At the TM level, the (100) surface of Au4In [I4/m] (13.2 Å film) (remark: doubtful: it includes the strain energy of another functional's geometry) shows a surface energy of 1.4 J/m².

At the optB86b-vdW+U level, F6Tl2V [Fm-3m] shows a largest spin moment on one atom of 1.119 μB.